First-principles data

Task: estimate the r2SCAN+rVV10 with HSE06 band edges result for antisite S on the Bi sublattice (S_Bi) in Bi2Se2S (#62) (Wyckoff position 4c at (0.01, 0.25, 0.17), growth conditions giving the defect its lowest formation energy).
Answer: formation energy with Fermi level in mid gap 0.79 eV

Q: What does r2SCAN with HSE06 band edges give for Ta on Nd's site in Sr2NdTaO6 (P21/c) (in the growth that favours it most)?
A: The formation energy with Fermi level in mid gap is -2.23 eV.

Q: What does r2SCAN+rVV10 with HSE06 band edges give for a Mg vacancy (V_Mg) in Na14Mg2Te9 (#147) (at the chemical potential limit most favorable to the defect) (remark: further charges may be stable)?
A: The formation energy with Fermi level in mid gap is 1.40 eV.

Q: What does r2SCAN with HSE06 band edges give for Al on Mg's site in MgBeS2 (I-42d) (in the growth that favours it most) (remark: further charges may be stable)?
A: The formation energy with Fermi level in mid gap is -0.48 eV.